Formula & Space group & System & Method & Remark & Harmonic wavenumber [cm^-1] \\
\hline
alpha-quartz SiO2 & P3_221 & boron–carbon complex (B_{Si}–C_{Si}), charge 0, C1 symmetry, local vibrational mode: the highest of 6, mainly a stretch of O-C & PBEsol at r2SCAN's lattice & its lab check passed, but had no case like this & 1701 \\